Computed values

Ti₃Zn₂ intermetallic (I4/mmm)
functional: derived from VASP (r2SCAN) and from the RPA on formation and cohesion (on r2SCAN's orbitals)
RPA correction to the DFT formation energy: 0.054 eV per atom

YSe₂S (Cmcm)
functional: HSE06+D3
ρ: 5.61 g/cm^3
E_hull (compound itself excluded from the hull): -13 meV per atom

La₁₂Co₆Tl intermetallic (Im-3)
functional: r2SCAN
mean atomic volume: 28 Å^3/atom

zirconium titanium oxide (Zr₃TiO) (Pm-3m)
functional: r2SCAN
enthalpy of formation: -1.2 eV per atom

yttrium nickel silicide (Y₃Ni₂Si₂) (Pbcm), (001)-oriented surface
functional: r2SCAN
E_surf: 1.4 J/m^2

potassium nickel hydride (K₂NiH₅) (P4/mmm)
functional: r2SCAN
computed band gap E_g: 1.4 eV

iron zinc germanide (Fe₉ZnGe₂) (I4/mmm)
functional: r2SCAN
enthalpy of formation: 0.0 eV per atom

cobalt copper germanide (Co₂CuGe₂) (Pmma)
functional: r2SCAN
shear modulus μ: 92 GPa
E: 235 GPa